First-principles data

[HISS+SOC] Y2IrSi2 [P4/mbm], (100) surface, 9.7 Å film: DOS near E_F (about ±0.2 eV) = 0.479 states/eV per atom